Calculated properties

Crystal & Space group & Method & Formation energy per atom [eV per atom] \\
\hline
Rh1 V1 & P4/mmm & BEEF-vdW & -0.3 \\